When Co/GaAs(110) (single adatom, bare surface) is calculated with r2SCAN+rVV10 (remark: this method missed its lab check on barriers; the adatom is metastable, as it's lower once it enters or rearranges the surface; it may sink or react before it hops; it lies within the top layers, so is no ordinary adatom; the saddle lies beneath the surface), the activation energy for surface diffusion by hopping, second-lowest-barrier direction is 0.778 eV.